[r2SCAN] monoclinic Sc3TaNb2C6 (C2/m, no. 12): per-atom electron population of the occupied Sc(3d) states = 1.8, per-atom electron population of the occupied Ta(5d) states = 3.6, per-atom electron population of the occupied Nb(4d) states = 3.8, per-atom electron population of the occupied C(2p) states = 3.3, normalized first moment of the occupied C 2p projected density of states about E_F = -2.82 eV
[r2SCAN] pyrite-type RhO2: V/N = 9.5 Å³ per atom
[r2SCAN] hexagonal MnCrN2 (P63/mmc, no. 194): formation energy = -0.49 eV per atom
[r2SCAN] tetragonal YNb2Co2 (I4/mmm, no. 139): lightness in the CIE L*a*b* color space = 77, CIE a* = -2, colour coordinate b* = -5, CIE 1976 a,b chroma = 5
[HSE06] monoclinic Pb(VO)2(PO4)2 (P21/c, no. 14): largest absolute integrated magnetization in any V atomic sphere = 0.72 μB
[r2SCAN+rVV10] triclinic HoPSe4 (P-1, no. 2): m*_e (∥ layers) = 0.57 m0, electron DOS mass m_de = 1.3 m0, CB effective density of states at room temperature = 3.5e+19 cm^-3, energy separation between the two lowest conduction bands = 0.59 eV, m_h* = 1.5 m0, m_h* (∥ layers) = 1.4 m0
[r2SCAN] monoclinic Sc8Ni2Rh (C2/m, no. 12) (remark: metallic, and in good metals electrons carry most of the heat): K/μ = 2.66, v_l = 5.29 km s⁻¹, transverse elastic wave velocity v_t = 2.65 km s⁻¹, Debye velocity = 2.97 km s⁻¹, T_Debye = 327 K, minimum lattice contribution to the thermal conductivity = 0.81 W m-1 K-1
[r2SCAN with spin–orbit coupling] O3-type NaCrS2: magnetic anisotropy energy density = -0.090 MJ/m³, anisotropy energy E_ani = -0.040 meV per magnetic atom, spin magnetization μ₀M = 0.49 T
[r2SCAN] rhombohedral LaCu2Zn (R-3m, no. 166): R(450 nm) = 50 %, R(550 nm) = 54 %, R(633 nm) = 64 %, R(650 nm) = 65 %
[r2SCAN] tetragonal NbV2Rh (P42/mmc, no. 131): per-atom electron population of the occupied Nb(4d) states = 4.3, normalized first moment of the occupied Nb 4d projected density of states about E_F = -2.56 eV, per-atom electron population of the occupied V(3d) states = 3.9, normalized first moment of the occupied V 3d projected density of states about E_F = -1.70 eV, per-atom electron population of the occupied Rh(4d) states = 8.1, normalized first moment of the occupied Rh 4d projected density of states about E_F = -3.57 eV
[r2SCAN+rVV10] orthorhombic TlCdBr3 (Pnma, no. 62): b-axis hole effective mass = 0.71 m0, m*_h,a = 1.1 m0, m_h* along c = 3.7 m0
[r2SCAN] monoclinic Pm2MgTiO6 (P21/c, no. 14): electron effective mass along [010] = 1.7 m0, electron effective mass in a direction tilted 8 degrees from the c axis = 4.0 m0, m_e* (8° from a*) = 7.9 m0